Task: estimate the HSE06 result for AuPdSn [Imm2] (remark: doubtful: it relaxed to a cell whose proportions differ from the given one's by over 8%).
Answer: volume 19.5 Å³/atom

Q: What does PBEsol give for CoRuAu₂ [I-4m2]?
A: The bulk modulus is 205 GPa.

Task: estimate the r2SCAN result for Sn2OFBr [Cmme].
Answer: calculated band gap 1.97 eV

Task: estimate the PBEsol result for Ti₃MoC₄ [R-3m].
Answer: formation energy -0.73 eV/atom